DFT results

- amorphous InGaZnO4, O atom (bonded to 3 In and 1 Zn; 3.93 Å from the defect) at interstitial H (charge -1; as H on metal; nearest metals Zn at 1.6 Å, Ga at 1.8 Å, Ga at 2.7 Å, In at 3.1 Å and Ga at 3.3 Å): r2SCAN (remark: not checked against measurements; a learned potential made the glass; usually not the lowest form at this charge; without the cell's charged background, about 0.2 eV higher per unit of positive charge; with the core hole its sign may differ) O 1s binding energy shift in the initial-state approximation, relative to the O mean in the pristine film 0.24 eV, initial-state chemical shift of the O 1s XPS binding energy from the same atom's defect-free value -0.03 eV
- dissociation of BOCl⁻ into BO⁻ and Cl in the gas phase: ωB97M-V//ωB97X-D3(BJ) (remark: not checked against measurements) dissociation energy D_0 2.71 eV